DFT results

HSE06 predicts that the complex formed by yttrium incorporated on the aluminum sublattice and yttrium incorporated on the aluminum sublattice in wurtzite aluminum nitride [P6_3mc, no. 186] (charge -1, spin 1/2, about Cs symmetry, nucleus: Al with 4 N at 1.79 to 1.92 Å, 3.28 Å from the atom with the most spin) (remark: the sign means little, as η is near 1) has a ²⁷Al quadrupolar coupling constant of 4.68 MHz and an electric field gradient asymmetry parameter of 0.90.